Within ωB97M-V//r2SCAN+rVV10, the reaction Hf(OiPr)2* + 2 Cl* → Hf vacancy + HfCl2(OiPr)2(g) at a top Hf atom (originally bonded to 4 O and 3 Cl) on chlorinated monoclinic HfO2(-111), with 9.2 Cl per nm² (1.31 nm² cell) (remark: not checked against measurements; includes the strain of a crowded layer; may include a rearrangement of the surface) is found to have an E_des(etch product) of 2.31 eV.
Within r2SCAN+rVV10, the band of the twist of NH2 bonded to Hf and Si (mixed with the wag of NH2 bonded to Hf and Si; the higher in wavenumber of 2 such; one mode per cell) at the reacting site before the step N-HfCl2(NH2)* + NH3 → N-HfCl(NH2)2* + HCl (earlier: HfCl4 binds at N-H and loses Cl as HCl, then NH3 replaces the grafted group's Cl with NH2, releasing HCl) on β-Si3N4(0001) with surface densities of 6.0 nm⁻² for NH2 and 6.0 nm⁻² for NH (1.5 nm² supercell) (remark: such values missed their lab check in r2SCAN+rVV10) is found to have a wave number (harmonic) of 1098 cm⁻¹.
Zr on Pb's site in rock-salt PbSe (Fm-3m) (in the growth that favours it most, with chemical potentials relative to the elements of -2.05 eV for Zr and 0 eV for Pb) was studied in r2SCAN+rVV10 with HSE06 band edges (remark: not checked against measurements), where its formation energy at the VBM for charge state +2 equals -1.01 eV and its defect formation energy E^f for a mid-gap Fermi level equals -0.29 eV.
The recoil ejection of Cl from the surface of Cl/Ge(100)-(2×1) (two Cl per dimer, one on each atom) (PKA: outermost Cl, Cl-Ge bonds to the surface: 1, polar angle 25° from the outward normal, random unblocked azimuth, 1.28 nm² cell, 0 K) was studied in r2SCAN molecular dynamics (remark: not checked against measurements), where its outward E_kin of Cl after escape (estimate for 4.607 eV recoil) equals 0.08 eV, its outward E_kin of Cl after escape (estimate for 4.902 eV recoil) equals 0.35 eV and its outward E_kin of Cl after escape (estimate for 5.767 eV recoil) equals 1.09 eV.
An O atom (bonded to 2 Ga and 1 Zn at 1.86 to 1.93 Å) in amorphous Ga-Zn oxide (Ga:Zn = 1:1) (defect-free, quenched sample 7) was studied in LAK on r2SCAN geometries (remark: such values missed their lab check; a learned potential made the glass), where its C_Q(¹⁷O) equals 4.62 MHz.
Within RPBE on r2SCAN geometries, vacancy-mediated migration of Cd in RuTi (Pm-3m) (substituting for Ti, as a complex with a vacant Ti site) (remark: not checked against measurements; may not be converged with the cell's size) is found to have an E_b(solute–vacancy), with E_b > 0 for attraction of -0.26 eV.
Interstitial I in Ni2Al3 (P-3m1) (another low site, I next to 6 Al and 4 Ni, host Al/Ni displaced off the lattice sites, 0.71 Å from the nearest ideal Al site) was studied in r²SCAN, where its shortest iodine-aluminum distance equals 2.54 Å, its shortest iodine-nickel distance equals 2.56 Å and its separation between the iodine atom and the closest vacant nickel lattice site equals 1.9 Å.
An O atom (bonded to 1 In and 2 Zn at 1.94 to 2.10 Å) in amorphous In-Zn-O with In:Zn = 1:2 (melt-quench model no. 6, without defects) was studied in LAK on r2SCAN geometries (remark: such values missed their lab check; a learned potential made the glass), where its C_Q(¹⁷O) equals 3.28 MHz.